{"compound": "C4H2BrIN2", "space_group": "Pnma, no. 62", "method": "r2SCAN+rVV10 shifted to the HSE06 gap", "long-wavelength refractive index": 1.92, "electronic dielectric constant": 3.70, "refractive index at a wavelength of 589 nm": 1.99, "birefringence Δn at long wavelengths": 0.456, "double refraction for 589 nm light": 0.508, "Abbe number Vd": 20}
{"compound": "Pa1 S6 Tl3 V2", "space_group": "C2/m, no. 12", "method": "DFT-r2SCAN", "conduction-band effective mass at 20° from [10−1] [mₑ]": 0.63, "conduction-band effective mass at 8° from [101] [mₑ]": 0.71, "electron effective mass along b [mₑ]": 1.2}
{"compound": "K2Np2TiS6", "space_group": "C2/m", "method": "r2SCAN+rVV10", "enthalpy of formation [eV/atom]": -1.80}
{"compound": "Sr2Ni3Ge2", "space_group": "Pmma", "method": "DFT-r2SCAN", "Sr 4d contribution to N(EF) in states per eV per Sr atom": 0.31, "Ni 3d contribution to N(EF) in states per eV per Ni atom": 0.77, "Ge 4s contribution to N(EF) in states per eV per Ge atom": 0.017, "Ge 4p contribution to N(EF) in states per eV per Ge atom": 0.47}
{"compound": "Ti2VPtC", "space_group": "P4/mmm", "method": "DFT-r2SCAN", "computed Eg^SOC [eV]": 0.00}
{"compound": "Cd3 Cs4 F10", "space_group": "I4/mmm, no. 139", "method": "DFT-HSE06", "computed E_gap [eV]": 5.64}
{"compound": "As2 Ni3 Sr1", "space_group": "C2/m, no. 12", "method": "DFT-r2SCAN", "enthalpy of formation [eV/atom]": -0.59}
{"compound": "Ag1 O12 P3 Zr2", "space_group": "R-3c, no. 167", "method": "r2SCAN+SOC", "spin splitting ΔEVB [meV]": 0.00, "valence-band spin-splitting constant [eV Å]": 0.00, "spin splitting ΔCB [meV]": 0.00, "conduction-band spin-splitting coefficient α [eV Å]": 0.00}
{"compound": "Ba1 Ge1 Mo1 O6", "space_group": "P312, no. 149", "method": "DFT-r2SCAN", "me* [mₑ]": 0.98}
{"compound": "La1 Si2 Zn2", "space_group": "P4/mmm, no. 123", "method": "DFT-r2SCAN", "real relative permittivity (n² − k²) at 633 nm": -0.84, "absorptive part ε2 of the complex permittivity for 633 nm light": 25}
{"compound": "Th", "space_group": "Im-3m", "method": "DFT-r2SCAN", "interband ε2 at 0.5 eV": 136, "interband ε2 at 0.75 eV": 106, "interband ε2 at 1 eV": 85, "interband ε2 at 1.25 eV": 70, "interband ε2 at 1.5 eV": 39, "interband ε2 at 2 eV": 26}
{"compound": "Fe2 I8 Sr1", "space_group": "C2/m, no. 12", "method": "DFT-HSE06", "computed E_gap [eV]": 2.14}
{"compound": "CaPdSn3", "space_group": "I4mm", "method": "DFT-r2SCAN", "interband ε2 at 3 eV": 14, "interband ε2 at 5 eV": 6.0}
{"compound": "Hf5Ru4In", "space_group": "P4/mmm", "method": "DFT-r2SCAN", "avg. Bader charge (Hf) [e]": 1.45, "avg. Bader charge (Ru) [e]": -1.61, "avg. Bader charge (In) [e]": -0.83}
{"compound": "Ga1 Pd1 Yb1", "space_group": "Pnma, no. 62", "method": "DFT-r2SCAN", "avg. Bader charge (Yb) [e]": 1.39, "avg. Bader charge (Pd) [e]": -1.25, "avg. Bader charge (Ga) [e]": -0.13}
{"compound": "Ba2Pd6InAl", "space_group": "C2/m", "method": "DFT-r2SCAN", "Vzz at the Ba nucleus [×10²¹ V/m²]": 1.68, "η of the EFG at Ba": 0.19, "Ba quadrupolar coupling magnitude [MHz]": 9.56, "highest Ba NQR frequency [MHz]": 4.81, "Vzz at the In nucleus [×10²¹ V/m²]": -23.2, "η of the EFG at In": 0.18}
{"compound": "C10H10Br2Cl4CuN2", "space_group": "C2/c, no. 15", "method": "r2SCAN+rVV10", "magnetic polarization J [T]": 0.029}
{"compound": "C3 V2 Zr2", "space_group": "C2/m, no. 12", "method": "DFT-r2SCAN", "CIELAB lightness": 76, "CIELAB a* (+ red, − green)": -1, "b* value": 5, "C*ab": 5}
{"compound": "Ca2LaAg4", "space_group": "Immm", "method": "DFT-r2SCAN", "CIELAB lightness": 83, "CIELAB a* (+ red, − green)": 1, "b* value": 3, "C*ab": 3}
{"compound": "LiVO(PO4)·2H2O", "space_group": "Cmce, no. 64", "method": "r2SCAN+U", "band-gap shift per unit pressure [meV/GPa]": 5.2, "computed derivative of the band gap with respect to ln V [eV]": -0.34, "computed slope of the minimum direct gap vs. ln(V/V0) [eV]": -0.36, "logarithmic derivative of the magnetic moment with respect to volume": 0.10, "hydrostatic bulk modulus [GPa]": 65.2}
{"compound": "C24H20AsI", "space_group": "I-4, no. 82", "method": "DFT-HSE06", "computed minimum direct band gap [eV]": 3.11, "computed Eg^SOC [eV]": 2.83, "computed minimum direct band gap with spin-orbit coupling [eV]": 2.83}
{"compound": "As4 Co1 Ni2", "space_group": "C2/m, no. 12", "method": "DFT-r2SCAN", "real relative permittivity (n² − k²) at 633 nm": -0.79, "absorptive part ε2 of the complex permittivity for 633 nm light": 23}
{"compound": "Ag2 Au1 Ga1 La4", "space_group": "R-3m, no. 166", "method": "DFT-r2SCAN", "computed E_gap [eV]": 0.00}
{"compound": "Dion–Jacobson layered perovskite CsLaNb2O7", "method": "r2SCAN shifted to the HSE06 gap", "absorption threshold for vertical transitions at α = 1 μm⁻¹ [eV]": 4.31, "computed blueshift of the absorption onset from the bandgap [eV]": 1.24, "absorption threshold for vertical transitions at α = 10 μm⁻¹ [eV]": 5.08, "α at 589 nm (direct transitions only) [per μm]": 0.00, "photovoltaic efficiency limit of a 0.5 μm film from direct optical transitions [%]": 0.2}